DFT results

- ZB InP, O_P-O_P, charge +2, C2v symmetry, local vibrational mode: the 5th highest of 6, shared by the defect's O and O, in a phonon gap: r2SCAN meta-GGA (remark: the structure may be metastable in r2SCAN) angle of the mode eigenvector to a ⟨111⟩ axis at one of the defect's two oxygen atoms 5 degrees